DFT results

TiMo3As4 in #6 was studied in DFT (r2SCAN), where its electron occupation of the 4p subshell per arsenic atom equals 3.5 and its normalized first moment of the occupied As 4p projected density of states about EF equals -4.17 eV.
Within DFT (r2SCAN), Ru4Ga3Al in #47 is found to have an electron occupation of the 4d subshell per ruthenium atom of 7.5, a normalized first moment of the occupied Ru 4d projected density of states about EF of -2.10 eV, an electron occupation of the 4s subshell per gallium atom of 0.9, a normalized first moment of the occupied Ga 4s projected density of states about EF of -7.50 eV, an electron occupation of the 4p subshell per gallium atom of 2.0 and a normalized first moment of the occupied Ga 4p projected density of states about EF of -3.95 eV.
Within DFT (r2SCAN), Hf2ZrN in #52 is found to have an electron occupation of the 5d subshell per hafnium atom of 2.8, a normalized first moment of the occupied Hf 5d projected density of states about EF of -1.83 eV, an electron occupation of the 4d subshell per zirconium atom of 2.9, a normalized first moment of the occupied Zr 4d projected density of states about EF of -1.69 eV, an electron occupation of the 2p subshell per nitrogen atom of 4.1 and a normalized first moment of the occupied N 2p projected density of states about EF of -5.06 eV.
Within DFT (r2SCAN), Y4Ge3Si in #25 is found to have an electron occupation of the 4d subshell per yttrium atom of 2.2, a normalized first moment of the occupied Y 4d projected density of states about EF of -2.14 eV, an electron occupation of the 4s subshell per germanium atom of 1.3, a normalized first moment of the occupied Ge 4s projected density of states about EF of -8.89 eV, an electron occupation of the 4p subshell per germanium atom of 2.9 and a normalized first moment of the occupied Ge 4p projected density of states about EF of -2.87 eV.
C10H14B2Cl4MnN2O4 in #2 was studied in r2SCAN+rVV10, where its electron occupation of the 3p subshell per chlorine atom equals 5.7 and its centroid of the occupied Cl 3p PDOS (E_VBM = 0) equals -2.47 eV.
Within DFT (r2SCAN), Ba2OF2 in #72 is found to have an electron occupation of the 5p subshell per barium atom of 5.9, a centroid of the occupied Ba 5p PDOS (E_VBM = 0) of -10.71 eV, an electron occupation of the 2p subshell per oxygen atom of 5.5, a centroid of the occupied O 2p PDOS (E_VBM = 0) of -0.27 eV, an electron occupation of the 2p subshell per fluorine atom of 5.8 and a centroid of the occupied F 2p PDOS (E_VBM = 0) of -3.53 eV.
Within r2SCAN+rVV10, C5H7ClNO4PZn in #14 is found to have an electron occupation of the 3p subshell per chlorine atom of 5.7 and a centroid of the occupied Cl 3p PDOS (E_VBM = 0) of -0.56 eV.
Sr6PdP2N in #14 was studied in r2SCAN+rVV10, where its electron occupation of the 4d subshell per palladium atom equals 9.8, its centroid of the occupied Pd 4d PDOS (E_VBM = 0) equals -2.92 eV, its electron occupation of the 3p subshell per phosphorus atom equals 4.9, its centroid of the occupied P 3p PDOS (E_VBM = 0) equals -2.24 eV, its electron occupation of the 2p subshell per nitrogen atom equals 4.8 and its centroid of the occupied N 2p PDOS (E_VBM = 0) equals -2.04 eV.
Within DFT (r2SCAN), TaNiCuAl in F-43m is found to have an electron occupation of the 3p subshell per aluminum atom of 2.7 and a normalized first moment of the occupied Al 3p projected density of states about EF of -4.13 eV.
Within DFT (r2SCAN), SrRhF5 in #14 is found to have an electron occupation of the 4d subshell per rhodium atom of 7.1, a centroid of the occupied Rh 4d PDOS (E_VBM = 0) of -1.99 eV, an electron occupation of the 2p subshell per fluorine atom of 5.6 and a centroid of the occupied F 2p PDOS (E_VBM = 0) of -4.36 eV.
LiBa4Y2Cu5O14 in #42 was studied in DFT (r2SCAN), where its electron occupation of the 5p subshell per barium atom equals 5.9, its normalized first moment of the occupied Ba 5p projected density of states about EF equals -10.75 eV, its electron occupation of the 4d subshell per yttrium atom equals 1.2, its normalized first moment of the occupied Y 4d projected density of states about EF equals -3.36 eV, its electron occupation of the 3d subshell per copper atom equals 9.1 and its normalized first moment of the occupied Cu 3d projected density of states about EF equals -3.00 eV.
Within r2SCAN+rVV10, C14H12CoN4 in C2/c is found to have an electron occupation of the 3d subshell per cobalt atom of 7.3, a centroid of the occupied Co 3d PDOS (E_VBM = 0) of -2.23 eV, an electron occupation of the 2p subshell per carbon atom of 2.8, a centroid of the occupied C 2p PDOS (E_VBM = 0) of -5.23 eV, an electron occupation of the 2p subshell per nitrogen atom of 3.4 and a centroid of the occupied N 2p PDOS (E_VBM = 0) of -5.14 eV.